With LAK, we obtain for cubic Laves phase SrPd2 [Fd-3m] (r2SCAN structure) a ρ₀λ product (constant mean free path approximation) of 28.9 ×10⁻¹⁶ Ω m².
Calculations on the fluorine interstitial (Fᵢ) in monoclinic IGZO [P2/m] (Ga and Zn ordered in rows, charge 0, spin 1/2, about Cs symmetry, nucleus: Ga with 5 O at 1.94 to 2.11 Å and 1 F at 2.03 Å, 4.26 Å from the atom with the most spin) with DD-PBE0 on HSE06 geometries yield a ⁶⁹Ga nuclear quadrupole coupling eQV_zz/h of 6.19 MHz and a net unpaired spin inside the atomic Voronoi polyhedron of 0.000 electrons.
With r²SCAN molecular dynamics, we obtain for one impact of a neutral 4 eV Xe atom on clean Pt(111) (incident at 45° from the normal, on a line that passes 1.34 Å from Pt at the top and 1.03 Å from Pt at the top, slab at 0 K, depths below the host's highest atom, negative above it) (remark: one trajectory, not a mean) an instantaneous slab kinetic energy (t = 166.1 fs) of 0.53 eV, an instantaneous slab kinetic energy (t = 172.1 fs) of 0.65 eV, an instantaneous slab kinetic energy (t = 250.1 fs) of 0.65 eV, an instantaneous slab kinetic energy (t = 286.1 fs) of 0.43 eV, an instantaneous slab kinetic energy (t = 322.1 fs) of 0.56 eV and an instantaneous slab kinetic energy (t = 394.1 fs) of 1.12 eV.
Calculations on the aqueous cleavage of the Ge-H bond of GeH(GeH3)2-H (a cluster model of germanium) by acid hydrolysis with H3O⁺ (3 further explicit waters, etchant at 1 mol/L, direct path with no adduct) with ωB97M-V/C-PCM//B3LYP-D4 (remark: this method missed its lab check) yield a reactant-complex free energy at 25 °C, referenced to the free reactants of 57.8 kJ/mol, a Gibbs energy of the activated complex minus that of the isolated reactants at 25 °C (Ge–O formation and Ge–H rupture with 2-fold hydrogen transfer) of 148.2 kJ/mol and a relative free energy of the product complex (PC) at 25 °C, with the sum of the isolated reactants set to zero of 45.3 kJ/mol.
Calculations on the reaction cymene* + O* → cyclo[C(CH(CH2)(CH3))CHCHC(CH3)CHCH]* + OH* on Ru(10-15) (cymene: p-cymene) with harmonic transition-state theory on optB88-vdW//rev-vdW-DF2 (remark: the same calculation in rev-vdW-DF2 missed its lab check on barriers) yield a log10 of the forward rate coefficient in s⁻¹ per surface site at 200 °C, for unit coverages of the reactants of -2.4, a log10 of the forward rate coefficient in s⁻¹ per surface site at 300 °C, for unit coverages of the reactants of 0.3, a log10 of the forward rate coefficient in s⁻¹ per surface site at 400 °C, for unit coverages of the reactants of 2.2 and a log10 of the reverse rate coefficient in s⁻¹ per surface site at 300 °C, for unit coverages of the reacting species of -0.2.
Calculations on the band of the Se-H stretch of SeH bonded to Si (one mode per cell) at the reacting site after the step H2Se(g) → SeH* + H* (at the two atoms of one dimer (bare Si and bare Si)) on otherwise Cl-passivated Si(001)-(2×1) surface (2.4 nm² cell) with DFT-PBEsol (remark: not checked against measurements; the product may have lower forms) yield an out-of-plane IR intensity per cell of 0.0 km/mol.
Calculations on one Kr atom in non-crystalline Si₃N₄ (at one cell's bottleneck, in a ring of 5 Si and 5 N atoms, centred 1.04 Å from the nearest atom of the undisturbed glass, closest contact Kr to Si 2.20 Å) with r²SCAN+rVV10 (remark: not checked against measurements; a learned potential made the glass; bonds of the glass change) yield a gas permeation barrier, taken as the maximum insertion energy along the easiest path through the glass with respect to the free gas of 9.01 eV, a diffusion barrier (highest point on the lowest-barrier path through the glass, relative to the lowest-energy site) of 6.84 eV and a change in the permeation barrier due to zero-point motion of 0.04 eV.
Calculations on interstitial C inside the layer in free-standing monolayer 2H-WS2 with rev-vdW-DF2 (remark: the same atoms are lower as another defect; a charge between them is left out, and may be lower; an unsure charge correction; such values missed their lab check) yield a (0/2−) charge transition level above the VBM of 2.46 eV, a (0/2−) charge transition level below the CBM of -0.59 eV and a vacuum-referenced (0/-2) charge transition level of -3.47 eV.
Calculations on an N vacancy (charge -1; 3.7 Å into the amorphous Si3N4 from the interface at the Ga face (0001) of GaN; nearest its centre are Si at 0.8 Å, Si at 1.9 Å and Si at 2.1 Å) in a stack of Si3N4 on the polar faces of GaN with PBEsol on HSE06 geometries (remark: atoms' shifts narrowly missed their lab check; one small model of the interface; includes a wider rearrangement of the stack; atoms move off their sites) yield an initial-state Si 2p BE shift due to the defect for the atom with the higher of 2 distinct values 3.3 Å from its center of -0.36 eV, a change in initial-state Si 2p binding energy caused by the defect at one atom 3.4 Å from its centre of -0.34 eV, a change in N 1s binding energy on introducing the defect (initial-state model, single atom, lower in value of 2 kinds of site 3.5 Å from the defect centre) of -0.46 eV and an initial-state N 1s BE shift due to the defect for the atom with the higher of 2 distinct values 3.5 Å from its center of -0.31 eV.
With PBEsol + Boltzmann transport, we obtain for Mo/Si-terminated A15 Mo3Si(100) with one adsorbed F atom per cell (95 Å² surface cell) (remark: the same calculation in r2SCAN missed its lab check on pure metals) a 1 − p, with p the Fuchs specularity parameter (0 for specular reflection) of 0.342, a Δρ·d per surface, thick-film limit, averaged over current directions of 6.78 μΩ cm nm, a thick-film resistivity increase times thickness per surface for current along the lower-resistivity of two perpendicular in-plane axes of 6.71 μΩ cm nm, an excess resistivity–thickness product per surface of a thick film for transport along the more resistive of two orthogonal surface directions of 6.85 μΩ cm nm, a defect cross-section for diffuse scattering of 21.2 Å² and a surface-defect resistivity increase times thickness, referred to the clean surface, per 1 nm⁻² of defects of 4.21 μΩ cm nm.
With r²SCAN+rVV10//rev-vdW-DF2, we obtain for the surface reaction MoCl₄(ads) + B(ads) → MoCl₃(ads) + BCl(ads) on Mo(111) (remark: this method puts whole depositions too far uphill) an energy of reaction with all species adsorbed separately of -1.34 eV.
With ωB97M-V without VV10//ωB97X-D3(BJ), we obtain for gaseous SiH(SH) (name: hydrido(sulfanyl)silicon) a permanent dipole moment (PDM) of 0.66 D.